Calculated properties

Task: estimate the DFT (r2SCAN) result for an O atom (bonded to 2 In and 1 Ga; 3.85 Å from the defect) at an O vacancy (charge +2; the missing O was bonded to 2 In and 1 Zn; nearest metals In at 2.5 Å, Zn at 2.6 Å, In at 2.7 Å, Ga at 3.3 Å and Ga at 3.6 Å) in amorphous InGaZnO4 of low density (4.75 g/cm³) (remark: not checked against measurements; a learned potential made the glass; the structure isn't a minimum in HSE06; includes a lasting rearrangement of the glass; without the cell's charged background, about 0.2 eV higher per unit of positive charge; with the core hole its sign may differ).
Answer: initial-state ΔBE(O 1s) vs. the O mean in the defect-free film 0.18 eV and initial-state O 1s core-level binding energy shift relative to the same atom in the defect-free structure 0.16 eV